* LuZrTi4Co6 (I4/mmm, #139): PET-OMat-S (machine-learned potential) formation energy from the elements -0.35 eV/atom
* Mg5Zn (P-6m2): DFT-LDA formation energy from the elements 0.03 eV/atom
* In4GaAsSb4 (Imm2): r2SCAN+D3(BJ) (remark: doubtful: it includes the strain energy of another functional's geometry) formation energy from the elements -0.22 eV/atom
* SrSn2 (I4_1/amd, #141): r2SCAN+D3(BJ) (remark: doubtful: it includes the strain energy of another functional's geometry) formation energy from the elements -0.51 eV/atom
* NbVC (I-42d, #122): mBEEF (remark: doubtful: it includes the strain energy of another functional's geometry) formation energy from the elements -0.42 eV/atom
* RuPtO4 (Cmmm): WC (remark: doubtful: it includes the strain energy of another functional's geometry) formation energy from the elements -0.82 eV/atom
* AgInTeSe (P1, #1): r2SCAN meta-GGA formation energy from the elements -0.35 eV/atom
* HgPb2I2Cl2 (Cm, #8): SOGGA11 (remark: doubtful: it includes the strain energy of another functional's geometry) formation energy from the elements -0.60 eV/atom